AcTaO₄ (I4₁/a)
functional: r2SCAN
shear modulus: 32 GPa
Young's modulus of elasticity: 89 GPa

FeNi₂B (Pnma)
functional: r2SCAN
shear modulus: 80 GPa
Young's modulus of elasticity: 214 GPa

CdBeSe₂ (Pna2₁)
functional: r2SCAN
shear modulus: 29 GPa
Young's modulus of elasticity: 76 GPa

NaPtGa₂ (Cmcm)
functional: r2SCAN+rVV10
shear modulus: 24 GPa
Young's modulus of elasticity: 64 GPa

CaTiV₂O₇ (Pnma)
functional: r2SCAN+U
shear modulus: 41 GPa
Young's modulus of elasticity: 99 GPa

Ni₁₀Co₅O₁₆ (R3̄m)
functional: r2SCAN+U
shear modulus: 96 GPa
Young's modulus of elasticity: 248 GPa

ScRhSi (Pnma)
functional: r2SCAN
shear modulus: 82 GPa
Young's modulus of elasticity: 210 GPa

MgB₁₂H₁₂ (R3̄)
functional: r2SCAN
shear modulus: 8 GPa
Young's modulus of elasticity: 21 GPa